aqueous oxidation of the Si-H bond of Si(OSiH3)(SiH3)(OH)-H (a cluster model of silicon with oxygen) by HO2⁻, 3 further explicit waters, etchant at 1 mol/L, multistep oxidation / ωB97M-V/C-PCM//B3LYP-D4 (remark: this method missed its lab check; probably too high, as this functional overestimates saddles with a long O-O bond) / Gibbs energy of activation at 25 °C taken as the largest increase from the reactants or any preceding minimum 59.1 kJ mol⁻¹ / log10 of the pseudo-first-order Eyring rate constant per bond in s⁻¹ at 25 °C and 1 mol/L etchant 2.4
clean RuAl(110) surface, C atom (bonded to 2 O, and to Ru of the surface) of intact adsorbed CO2, coverage 1.00 per nm² / PBEsol ΔSCF on r2SCAN+rVV10 geometries (remark: its lab check passed, but had no case like this) / C 1s core-level binding energy relative to E_F (calibrated against one experimental peak) 287.02 eV
alpha-Al2O3, substitutional carbon impurity at the aluminum site adjacent to a substitutional carbon impurity at the aluminum site (C_{Al}–C_{Al}), in its lowest form at each charge / HSEsol (remark: the supercell may bias an open shell's anisotropy; not checked against measurements) / lowest principal value of the elastic dipole tensor for q = +4, E_F = E_VBM (positive = expansive) -9.0 eV / middle eigenvalue of the elastic dipole tensor, charge state +4, E_F at the valence band maximum (positive for lattice expansion) -4.9 eV / elastic dipole tensor, max. principal value (q = +4, E_F at VBM, > 0 for expansion) 46.8 eV
ferroelectric orthorhombic HfO2, vanadium diffusing interstitially, path: the lowest for long-range travel along one line, charge +2 / DFT (r2SCAN) (remark: depends on the cell's size; not checked against measurements) / migration energy ΔE_m 2.96 eV / migration volume (positive if pressure raises the barrier) -3.9 Å^3